Simulation summary

formula, space group, method, D_calc [g/cm3], energy relative to competing phases [meV atom⁻¹], E_coh per atom [eV/atom], electronic DOS g(E_F) [per eV per atom]
Nb2CuSi2, Immm, r2SCAN+rVV10, 7.04, 25, 6.03, 0.42